Simulation summary

Within PBEsol, ordered CdSe$_{0.5}$Te$_{0.5}$ (space group R-3m, no. 166) is found to have a density of 7.320 g/cm³, a mean distance to the nearest neighbour of 2.870 Å, a lattice constant a of 4.077 Å, a lattice constant c of 20.39 Å and a mean distance from the Cd site to its 6 nearest neighbours of 2.905 Å.